With HISS, we obtain for an O vacancy plus H close to the interface between monoclinic-phase HfO2(001) and amorphous SiO2 (2.0 Å into the a-SiO2 from interface 1) (remark: one site in one model; a metastable level in HSE06; the passivant doesn't stay bonded at the defect; includes a wider rearrangement of the stack; the same calculation in HSE06 missed its lab check) a Fermi level above the monoclinic HfO2 VBM at which charge states +3 and +2 have equal formation energy of 5.63 eV and a Fermi level above the monoclinic HfO2 VBM at which charge states +2 and +1 have equal formation energy of 1.10 eV.